Simulation summary

[hybrid DFT (HSE06)] orthorhombic Pb3GeS4 (space group Amm2), on the lattice of Pb3SnS4: calculated bandgap energy = 1.67 eV
[r2SCAN+rVV10] orthorhombic AgNiC4N4 (space group Cmcm): V/N = 15.8 Å³ per atom
[CAM-B3LYP] C4N6 (space group Cmce), at 2 GPa: calculated bandgap energy = 6.20 eV
[MACE-MPA-0 (machine-learned potential)] Al3Rh3Ni2PdZn3 (space group Imm2) (remark: doubtful: the cell is unstable against strain in DFT): arithmetic mean of the Voigt and Reuss shear moduli = 58.38 GPa, Young's modulus E in the Hill approximation = 157.0 GPa, Poisson's ratio (Voigt–Reuss–Hill average) = 0.344, longitudinal sound velocity vl (polycrystalline) = 5.411 km/s, transverse wave speed cT in a polycrystalline solid = 2.637 km/s, Debye temperature from elastic constants = 371.8 K